First-principles data

* P5Sc (P21/m), at T = 300 K: r2SCAN cutoff frequency for 50% of the phonon heat transport 91 cm⁻¹, cutoff frequency for 90% of the phonon heat transport 185 cm⁻¹